First-principles data

With transition-state theory on RPBE with r2SCAN+rVV10's prefactor, we obtain for an Os monomer on Mo(110) (remark: the same calculation in r2SCAN+rVV10 missed its lab check on barriers) a single-path hopping rate in the most favorable direction at 25 °C of 0.043 s⁻¹, a single-path hopping rate in the most favorable direction at 100 °C of 22 s⁻¹, a single-path hopping rate in the most favorable direction at 250 °C of 27000 s⁻¹ and a single-path hopping rate in the most favorable direction at 400 °C of 1.4e+06 s⁻¹.

With transition-state theory on r2SCAN+rVV10, we obtain for a Pt monomer on Mg(0001) (remark: this method missed its lab check on barriers; the search for paths was incomplete; the adatom is metastable, as it's lower once it enters or rearranges the surface; a saddle lies slightly off the traced path; the prefactor is assumed, and may be tenfold off) a single-path hopping rate in the most favorable direction at 25 °C of 2.8e+09 s⁻¹, a single-path hopping rate in the most favorable direction at 100 °C of 1.6e+10 s⁻¹, a single-path hopping rate in the most favorable direction at 250 °C of 1.3e+11 s⁻¹ and a single-path hopping rate in the most favorable direction at 400 °C of 4.6e+11 s⁻¹.